{"formula": "GaIn2Co2", "sg": "Immm", "xc": "DFT-r2SCAN", "absorption of a small sphere in water (400 to 700 nm) [μm²/μm³]": 14, "absorption of a small sphere in water (700 to 1350 nm) [μm²/μm³]": 6.0}